SrZnSn2 in P21/m by r2SCAN → resistivity–mean free path product along the worst axis 53.4 ×10⁻¹⁶ Ω m²
TlSrTiBr6 in Cc by r2SCAN+U+rVV10 → volume per atom 30.5 Å^3/atom
Fr2KBiF6 in Fm-3m by r2SCAN → E_f -2.83 eV atom⁻¹
K4UNb3O12 in Im-3m by r2SCAN+U → size of the Nb NMR quadrupolar coupling CQ 61.3 MHz, highest NQR transition frequency for Nb 10.2 MHz
Mn2Rh3Si in Cmmm by r2SCAN → E_f -0.67 eV atom⁻¹
FeTiO3 in P1 by HSE06 → calculated minimum direct band gap 2.57 eV
CsRbRhF6 in P3m1 by r2SCAN → E_hull 7 meV/atom, E_coh 3.81 eV atom⁻¹, ρ_calc 4.60 g cm⁻³
Eu2Co3O8 in C2/m by r2SCAN+U → hole mass 23° off the ab-plane normal 34 mₑ